First-principles data

SOCl₂(ads) on clean W(110) (coverage 0.88 per nm², reacted: split into S (on W), O (on W) and 2 × Cl (on W), 1 S-O and 2 S-Cl bonds opened) was studied in vdW-DF2, where its shortest bond from adsorbate O to surface W equals 2.07 Å.